Calculated properties

## RuInO4 (P21/c)
r2SCAN meta-GGA results
density: 6.61 g/cm³
energy above competing phases: 5 meV/atom
cohesive energy: 4.71 eV/atom

## Zn2SiO4 (I-42d)
r2SCAN meta-GGA results
density: 4.66 g/cm³
energy above competing phases: 15 meV/atom
cohesive energy: 4.93 eV/atom
expt.: Zn2SiO4 (willemite, R-3): density 4 g/cm³

## Ca2VWO6 (P21/c)
r2SCAN+U results
density: 5.85 g/cm³
energy above competing phases: 2 meV/atom

## La7Ni8InO32 (P1)
r2SCAN+U results
density: 5.63 g/cm³
energy above competing phases: 195 meV/atom

## Cu3Ir5Sc8Ba2 (P4/nmm)
r2SCAN meta-GGA results
density: 7.52 g/cm³
energy above competing phases: 24 meV/atom
cohesive energy: 5.36 eV/atom
states at Fermi level: 0.51 per eV per atom

## Al2Ti8N7 (R-3m)
r2SCAN meta-GGA results
density: 4.84 g/cm³
energy above competing phases: 43 meV/atom
cohesive energy: 6.27 eV/atom
states at Fermi level: 0.40 per eV per atom

## Mo2In2N3 (P-6m2)
r2SCAN+rVV10 results
density: 8.19 g/cm³
cohesive energy: 4.97 eV/atom
states at Fermi level: 0.165 per eV per atom

## BiSnGa (I4mm)
r2SCAN+rVV10 results
density: 8.68 g/cm³
energy above competing phases: 185 meV/atom
cohesive energy: 2.83 eV/atom
states at Fermi level: 0.43 per eV per atom

## Al2Y2C3 (C2/m)
r2SCAN meta-GGA results
density: 4.35 g/cm³
energy above competing phases: 72 meV/atom
cohesive energy: 5.88 eV/atom

## PdIrMn (P4/nmm)
r2SCAN meta-GGA results
density: 13.67 g/cm³
energy above competing phases: 64 meV/atom
cohesive energy: 5.14 eV/atom
states at Fermi level: 0.62 per eV per atom

## Pd4ZnIn3 (P4/mmm)
r2SCAN meta-GGA results
density: 10.43 g/cm³
energy above competing phases: 22 meV/atom
cohesive energy: 3.68 eV/atom
states at Fermi level: 0.33 per eV per atom

## Sc3AsSe3 (I4132)
r2SCAN+rVV10 results
density: 4.62 g/cm³
energy above competing phases: 8 meV/atom
cohesive energy: 5.27 eV/atom

## Li6Mg6In6Te17Se (P1)
r2SCAN meta-GGA results
density: 4.34 g/cm³
energy above competing phases: 27 meV/atom

## Ge2TeS (P63mc)
r2SCAN meta-GGA results
density: 4.88 g/cm³
energy above competing phases: 64 meV/atom
cohesive energy: 3.35 eV/atom

## MnHfSi (Pnma)
r2SCAN meta-GGA results
density: 9.26 g/cm³
energy above competing phases: -89 meV/atom
cohesive energy: 5.50 eV/atom
states at Fermi level: 0.24 per eV per atom

## Au4Cu6Pd2Y (Immm)
r2SCAN meta-GGA results
density: 12.47 g/cm³
energy above competing phases: 12 meV/atom
cohesive energy: 4.09 eV/atom
states at Fermi level: 0.33 per eV per atom